Computed values

Task: estimate the DFT-r2SCAN result for F_N (site 4 of 4) in Mo7RuN8 [No. 156] (1 out of 16).
Answer: ΔE_sub 0.32 eV

Q: What does DFT-r2SCAN give for Sn_Si in beta-Y2Si2O7 [No. 12] (1 out of 6)?
A: The ΔE_sub is 5.23 eV.